Computed values

formula	case	method	remark	passivation reaction energy (negative if exothermic) exchanging atoms with orthorhombic S8 and H2 molecules (Fermi level at mid-gap of 4H-SiC) [eV]	H<sub>2</sub>S-based passivation reaction energy with 1/2 H<sub>2</sub> by-product (negative if exothermic), Fermi energy at mid-gap of 4H-SiC [eV]
near-interface C dangling bond (Si3 backbonds) + SH, SiO<sub>2</sub> on polar 4H-SiC	1.0 Å into the 4H-SiC from its (000-1) carbon-face interface with SiO<sub>2</sub> (interface 2)	r²SCAN	one site in one model; the site was built around H, so may be tight; a lower structure may be missing; its depth differs with its charge; not checked against measurements	0.45	0.74